Simulation summary

Ca2Rh2GaSn3 [Cm, No. 8] by r²SCAN -> real permittivity ε′ at 633 nm -0.07, dielectric loss factor ε″ at 633 nm wavelength 12
Sr4Mg3Ir2 [C2/m] by r²SCAN -> real permittivity ε′ at 633 nm -4.7, dielectric loss factor ε″ at 633 nm wavelength 10
CaLaTe2 [P63/mmc, No. 194] by r2SCAN+rVV10 -> real permittivity ε′ at 633 nm 5.3, dielectric loss factor ε″ at 633 nm wavelength 1.9
Y2Ni2Ga7Ge [I4mm, No. 107] by r²SCAN -> real permittivity ε′ at 633 nm 0.36, dielectric loss factor ε″ at 633 nm wavelength 31
NbFe2 [Fd-3m, No. 227] by r²SCAN -> real permittivity ε′ at 633 nm -0.47, dielectric loss factor ε″ at 633 nm wavelength 32
YNiGaGe2 [Cmmm, No. 65] by r²SCAN -> real permittivity ε′ at 633 nm 8.2, dielectric loss factor ε″ at 633 nm wavelength 19
LaAuAl4Ge2 [R-3m, No. 166] by r²SCAN -> real permittivity ε′ at 633 nm 13, dielectric loss factor ε″ at 633 nm wavelength 19
ZrIr4Sn6 [I-42m, No. 121] by r²SCAN -> real permittivity ε′ at 633 nm 9.2, dielectric loss factor ε″ at 633 nm wavelength 12
InGaBi [P21/m, No. 11] by r2SCAN+rVV10 -> real permittivity ε′ at 633 nm -32, dielectric loss factor ε″ at 633 nm wavelength 30
PdAu5Zn4 [P4/mmm, No. 123] by r²SCAN -> real permittivity ε′ at 633 nm -16, dielectric loss factor ε″ at 633 nm wavelength 11
Ca3Zn2Ge4 [C2/m, No. 12] by r²SCAN -> real permittivity ε′ at 633 nm 13, dielectric loss factor ε″ at 633 nm wavelength 19
SrPd2Ge2 [P4/nmm] by r²SCAN -> real permittivity ε′ at 633 nm -11, dielectric loss factor ε″ at 633 nm wavelength 10
Hf2TiAuC [P4/mmm] by r²SCAN -> real permittivity ε′ at 633 nm 8.5, dielectric loss factor ε″ at 633 nm wavelength 17
Mg2Ru5B4 [Pbam, No. 55] by r²SCAN -> real permittivity ε′ at 633 nm 10, dielectric loss factor ε″ at 633 nm wavelength 19
Y4Ag2AuAl [R-3m] by r²SCAN -> real permittivity ε′ at 633 nm -0.73, dielectric loss factor ε″ at 633 nm wavelength 12
Sc2MgZrN [P4/mmm, No. 123] by r²SCAN -> real permittivity ε′ at 633 nm 2.1, dielectric loss factor ε″ at 633 nm wavelength 15